{"compound": "non-crystalline Ga2O3", "system": "Ga atom (with a share of the trapped electrons; neighbours O at 1.87 and 1.94 Å; nearest metal Ga at 2.49 Å; 3.2 Å from the defect) at interstitial H (charge -1; as a hydroxyl; nearest metals Ga at 2.4 Å, Ga at 2.4 Å, Ga at 2.8 Å, Ga at 3.2 Å and Ga at 3.4 Å)", "method": "r2SCAN", "remark": "a learned potential made the glass; metals trap two of the electrons, and in HSE06 such forms are almost never as stable as charge +1; includes a lasting rearrangement of the glass", "defect-induced increase in the s-electron population of the atom's sphere": 0.26}
{"compound": "indium-doped SiGe (F-43m) with a dopant concentration of 7.3×10²⁰ atoms/cm³ (3.12% of the silicon replaced)", "system": "ordered alloy, periodically repeated neutral dopants, lattice constants fixed at the undoped r2SCAN values, no SOC", "method": "r2SCAN", "remark": "the same calculation in HSE06 missed its lab check", "rigid-band optical mass of the undoped host at the same hole density [mₑ]": 0.317, "unscreened free-carrier plasma energy from rigid emptying of the undoped host's valence bands to the same hole concentration [eV]": 1.78}
{"compound": "gallium arsenide", "system": "F at the As position, neutral, F relaxed off-center, resembling a vacancy-interstitial pair", "method": "r2SCAN + T-matrix and Boltzmann transport", "remark": "this method missed its lab check", "defect density threshold for 10% suppression of κ_ph at room temperature [cm⁻³]": 6.3e+18, "defect density threshold for 50% suppression of κ_ph at room temperature [cm⁻³]": 8.1e+19}
{"compound": "reaction Pt(acac)2* + H* → Pt(acac)* + Hacac* on Si-terminated PtSi(011) (axes b < a < c)", "system": "Hacac: acetylacetone (enol), acac: acetylacetonate", "method": "r2SCAN+rVV10//rev-vdW-DF2", "remark": "the same calculation in rev-vdW-DF2 missed its lab check; a much lower path may exist; DFT didn't follow the whole path", "E_a relative to separately adsorbed reactants [eV]": 1.38}
{"compound": "hydrogen-passivated silicon (110) surface outside the reaction site", "system": "reaction GeH3* + H* → GeH2* + H2(g) (elimination from an adsorbed fragment; the group's H leaves with the other site's H) at two bonded surface atoms (Si-GeH3 and Si-H), 1.25 nm² surface cell", "method": "HSE06-D3(BJ)//r2SCAN+rVV10", "remark": "not checked against measurements; may be too high, as the path was followed without spin; the path's product lies well above the lowest", "E_b,rev referenced to the adsorbed products [eV]": 0.07}
{"compound": "amorphous HfO2 with 6.7 OH per nm²", "system": "reaction O-H* + HfCp(NMe2)3 → O-Hf(C5H5)(NMe2)2* + HNMe2 (HfCp(NMe2)3 = (cyclopentadienyl)tris(dimethylamido)hafnium) at a full inhibitor layer of hexanethiol (bound by HexSH + OH* → C6H13S* + H2O; 4.2 per nm²), less one molecule per cell,, 1.19 nm² cell, gas at 10 Pa", "method": "transition-state theory on HSE06-D3(BJ)//r2SCAN+rVV10", "remark": "not checked against measurements; a surface atom is drawn up, over an unknown barrier; an unconfirmed saddle; one patch of a glass that a learned potential made; with estimated vibrations", "base-10 logarithm of the per-site net rate in s⁻¹ at 150 °C, assuming no competing reactions": -18.2, "base-10 logarithm of the per-site net rate in s⁻¹ at 250 °C, assuming no competing reactions": -16.1, "base-10 logarithm of the per-site net rate in s⁻¹ at 350 °C, assuming no competing reactions": -14.7}
{"compound": "a-InGaZnO4 at a low density of 5.24 g/cm³", "system": "O atom (bonded to 3 In and 1 Zn; 3.96 Å from the defect) at interstitial H (charge +1; as a hydroxyl; nearest metals In at 2.6 Å, Zn at 2.6 Å, Ga at 2.7 Å, In at 2.8 Å and Zn at 2.8 Å)", "method": "r2SCAN", "remark": "such values missed their lab check; a learned potential made the glass", "¹⁷O quadrupole coupling C_Q (eQV_zz/h) [MHz]": 2.19, "η (EFG)": 0.62}
{"compound": "In", "space_group": "I4/mmm", "method": "r2SCAN (VASP)", "remark": "not checked against measurements", "(ρ₀λ)_a, constant mean free path [×10⁻¹⁶ Ω m²]": 7.61, "ρλ along the c axis at constant λ [×10⁻¹⁶ Ω m²]": 7.13, "direction-averaged ρ₀λ product (constant mean free path approximation) [×10⁻¹⁶ Ω m²]": 7.45}
{"compound": "gas-phase reaction Ti(NMe2)3(OMe) → Ti(NMe2)2(OMe) + NMe2", "method": "a collision-limit estimate on ωB97M(2)//PBE0-D3(BJ)", "remark": "not checked against measurements", "log10(k∞,max/s⁻¹) at 200 °C": -16.5, "log10(k∞,max/s⁻¹) at 300 °C": -10.2, "log10(k∞,max/s⁻¹) at 400 °C": -5.7}
{"compound": "Br⁻ production by DEA to gas-phase TiClBr with TiCl as the neutral fragment", "method": "CCSD(T)//ωB97X-D3(BJ)", "remark": "not checked against measurements", "thermochemical reaction threshold ΔE(0 K) [eV]": 1.23}
{"compound": "Ge(110):H (1 H per top Ge)", "system": "etch step (*Ge)(*GeH)2GeF + HF(g) → (*Ge)(*GeH)GeF2 + *GeH2 (HF breaking the Ge-Ge chain bond), 1.36 nm² surface cell", "method": "r2SCAN+rVV10", "remark": "this method missed its lab check on barriers", "activation energy E_a with respect to the adsorbed reactant state [eV]": 1.99, "transition state energy E_TS referenced to the free reactants [eV]": 1.54, "E_a (reverse) [eV]": 1.18}
{"compound": "Zr-doped ZnO (P63mc, 1.39% of Zn sites substituted, 5.9×10²⁰ cm⁻³)", "system": "periodic neutral impurities, r2SCAN lattice of the undoped host, spin-orbit coupling neglected", "method": "TASK on r2SCAN geometries", "remark": "the same calculation in HSE06 missed its lab check", "Fermi level position with respect to the valence band edge (E_F − E_v) [eV]": 3.144, "energy upshift ΔE of the fundamental absorption edge [eV]": 1.220, "optical effective mass of the conduction electrons [mₑ]": 0.463, "ω_p (unscreened) [eV]": 1.87}
{"compound": "cubic copper", "space_group": "Fm-3m", "system": "Sn impurity on the (111) surface, unreconstructed vicinal (557), A-type steps, 12.4 Å terraces, Sn substituting for a step-edge Cu atom, one per 7.6 Å of step length", "method": "PBEsol", "height relative to the unrelaxed step edge [Å]": 0.25, "in-plane offset Δx from the unrelaxed step edge in the step-down direction [Å]": 0.11, "shortest Sn-Cu interatomic distance [Å]": 2.60}
{"compound": "polar o-Hf0.5Zr0.5O2 co-doped on the cation sublattice with Sc (3.12%) and Ta (3.12%)", "system": "relaxed lattice parameters and positions (zero stress), one Hf15Zr15ScTaO64 SQS, no configurational averaging", "method": "r2SCAN", "remark": "not checked against measurements", "calculated energy band gap (counting any defect levels) [eV]": 4.21}
{"compound": "polar o-ZrO2 co-doped on the cation sublattice with La (12.5%) and Ta (12.5%)", "system": "cell and ions relaxed to zero stress, single Zr24La4Ta4O64 SQS cell, single-domain state, 1 along the long axis, 3 along P measured from the fluorite phase", "method": "r2SCAN+rVV10", "remark": "not checked against measurements; the polar phase is strongly distorted; uncertain, as one strain is very soft; functionals disagree widely", "d33 [pm/V]": -32.0}
{"compound": "oxygen vacancy near the interface of (0001)-oriented Al0.25Ga0.75N with Al2O3", "system": "0.8 Å into the amorphous Al2O3 from interface 1, the Ga face, (0001), of Al0.25Ga0.75N against Al2O3, total charge 0, reaction: the O vacancy + H2 → 2 H on its cations", "method": "RPBE", "remark": "one path at one site in one model; an end point may not be fully relaxed; not checked against measurements", "E_IS − E(site⁰) − E(H2, gas) [eV]": 1.37}
{"compound": "SiGe (F-43m) with Sb on 3.7% of the Ge sites (8.7×10²⁰ cm⁻³)", "system": "ordered alloy, periodic array of neutral dopants, at the undoped r2SCAN lattice, no spin-orbit coupling", "method": "r2SCAN", "remark": "not checked against measurements", "conduction valley offset ΔE_L from the band edge (undoped host) [eV]": 0.421, "conduction valley shift (E_L − E_c)_doped − (E_L − E_c)_undoped [eV]": 0.014}
{"compound": "W atom dissolved interstitially in amorphous Pd80Si20", "system": "atom relaxed after insertion at the largest voids, unweighted mean over sites", "method": "r2SCAN", "remark": "this method missed its lab check; a learned potential made the glass; single hops understate the barrier to diffusion", "lowest single-hop migration barrier [eV]": 1.03}
{"compound": "SiICH3 adsorbate on TaSi2(10-12), Si-terminated", "method": "optB88-vdW//rev-vdW-DF2", "remark": "the same calculation in rev-vdW-DF2 missed its lab check; some starts fell apart, so it may be short-lived", "formation energy with CH4(g), SiH4(g), HI(g) and H2(g) as reference species [eV]": -1.21}
{"compound": "the gas-phase reaction Ga(NEt2)3 + NH3 → Ga(NH2)(NEt2)2 + HNEt2", "method": "transition-state theory on PBE0-D3(BJ)", "remark": "not checked against measurements; the saddle lies below the separated products; the reactants first form a complex; the barrier from the reactants' complex may be much higher", "log10(k′/s⁻¹), with k′ the pseudo-first-order rate constant at 100 Pa co-reactant and 200 °C": 2.8, "log10(k′/s⁻¹), with k′ the pseudo-first-order rate constant at 100 Pa co-reactant and 300 °C": 2.6, "log10(k′/s⁻¹), with k′ the pseudo-first-order rate constant at 100 Pa co-reactant and 400 °C": 2.5}
{"compound": "ZnEt2 adsorbed on Si0.5Ge0.5(100), with OH on each dimer's Si and H on its Ge, on alternate sides of the row", "system": "0.82 intact molecules per nm²", "method": "HSE06-D3//r2SCAN+rVV10", "remark": "not checked against measurements; one random arrangement of the alloy; at best metastable, as a reacted form is lower in r2SCAN+rVV10", "binding energy to the surface (negative if bound) [eV]": -0.87}
{"compound": "Al substituting for Si at the (131) twin boundary in C54 TiSi2", "system": "most stable site, one solute atom per 0.73 nm², with a the shortest axis and c the longest", "method": "r2SCAN", "nearest Si neighbor distance of the Al solute [Å]": 2.53, "nearest Ti neighbor distance of the Al solute [Å]": 2.67, "QTAIM charge of the Al solute [e]": 1.18, "aluminum solute atomic volume from Voronoi analysis [Å³]": 14.5}
{"compound": "N_O in amorphous In-Ga-Zn-O (In:Ga:Zn = 3:1:1)", "system": "E_F at the conduction band edge, referenced to half the total energies of N2 and O2", "method": "HSE06 (relaxed in HSE06)", "remark": "a learned potential made the glass; not checked against measurements, and a related check on crystals missed", "std. dev. of formation energy over sites, q = +1 [eV]": 0.49, "std. dev. of formation energy over sites, q = 0 [eV]": 0.28, "std. dev. of formation energy over sites, q = -1 [eV]": 0.23}
{"compound": "H2 adsorbed on the H-precovered (9.7 nm⁻²), Si-terminated (112) surface of tetragonal MoSi2", "system": "surface cell area 1.24 nm²", "method": "rev-vdW-DF2", "remark": "this method missed its lab check on clean surfaces", "ΔE_ads (negative for stable adsorption) [eV]": -0.08, "adsorption energy difference from the bare surface (positive if weaker) [eV]": -0.02}
{"compound": "Ne + Cl system (two neutral atoms in free space)", "system": "spin-polarized (unrestricted), lowest state found", "method": "scalar-relativistic r2SCAN", "net number of unpaired spins at a separation of 1.8 Å": 1, "net number of unpaired spins at a separation of 2 Å": 1, "net number of unpaired spins at a separation of 2.2 Å": 1, "net number of unpaired spins at a separation of 2.4 Å": 1, "net number of unpaired spins at a separation of 2.6 Å": 1, "net number of unpaired spins at a separation of 2.8 Å": 1}
{"compound": "MgO", "space_group": "Fm-3m", "system": "B on Mg's site, charge +1, atom: O with 5 Mg at 2.00 to 2.06 Å, 2.9 Å from the defect", "method": "PBEsol ΔSCF on r2SCAN geometries", "remark": "such values missed their lab check", "binding-energy shift of the O 1s photoemission peak from its position in the defect-free material [eV]": -0.36}
{"compound": "gaseous WO(OMe)", "system": "name: methoxooxotungsten", "method": "ωB97M-V without VV10//ωB97X-D3(BJ)", "remark": "not checked against measurements", "static electronic polarizability (α_xx + α_yy + α_zz)/3 [Å³]": 9.82}
{"compound": "the reaction Rh(cod)(Cp)* → Rh(cyclo[CCHCHCHCH])(cod)* + H* on Rh(111) precovered with 5.1 H per nm²", "system": "1.57 nm² cell, cod: 1,5-cyclooctadiene", "method": "harmonic transition-state theory on rev-vdW-DF2", "remark": "this method missed its lab check on clean surfaces' barriers; the barrier may be too high, as the path starts above the reactants' lowest state; may be too fast, as any rise to the separated fragments isn't counted", "log10(k_1/s⁻¹), forward step, T = 200 °C": 9.6, "log10(k_1/s⁻¹), forward step, T = 300 °C": 10.2, "log10(k_1/s⁻¹), forward step, T = 400 °C": 10.7}
{"compound": "cubic PtAl", "space_group": "P2_13", "system": "free-standing (110) nanofilm (thickness 0.34 nm), 6-layer slab, Al-terminated on both sides, surface layer 0.65 Å above the next Al/Pt layer before relaxation", "method": "r2SCAN", "relaxed interlayer distance between layers 1 and 2 from the top [Å]": 0.799, "relaxed interlayer distance between layers 2 and 3 from the top [Å]": 0.734, "relaxed interlayer spacing d_3,4 (layers numbered from the top, negative as they have exchanged places) [Å]": -0.155}
{"compound": "reaction MoHCp(CO)3(g) + 1/12 (CH3)3CNH2(g) → Mo(s) + 5/3 CH2CHCCH(g) + 1/12 CH3CN(g) + 3/2 CO2(g)", "method": "r2SCAN+rVV10//rev-vdW-DF2", "remark": "this method missed its lab check, putting depositions too far uphill", "electronic energy of reaction [eV]": 3.37, "free energy of reaction, ΔG_r, at 200 °C and a partial pressure of 1 bar for each gas [eV]": 1.63, "free energy of reaction, ΔG_r, at 300 °C and a partial pressure of 1 bar for each gas [eV]": 1.28, "free energy of reaction, ΔG_r, at 400 °C and a partial pressure of 1 bar for each gas [eV]": 0.93}
{"compound": "HCOOH adsorbed on a free monolayer of MoS2", "system": "coverage 0.72 per nm², intact", "method": "r2SCAN+rVV10", "adsorption-induced deformation energy of the surface [eV]": 0.00, "energy cost of distorting the adsorbate from its free geometry to its adsorbed geometry [eV]": 0.00, "adsorbate-surface interaction energy relative to the deformed fragments [eV]": -0.24, "non-local van der Waals contribution to the adsorption energy [eV]": -0.14, "zero-point energy change upon adsorption (ΔZPE) [eV]": 0.01, "harmonic wavenumber of the highest-frequency adsorbate mode [cm^-1]": 3582}
{"compound": "gaseous PHCl", "system": "name: chlorohydridophosphorus", "method": "ωB97M-V//ωB97X-D3(BJ)", "P(3p) character of the hole left by vertical ionisation [%]": 81, "Cl(3p) character of the hole left by vertical ionisation [%]": 18, "root-mean-square (RMS) radius of the orbital from which the electron is removed in vertical ionization [Å]": 1.6}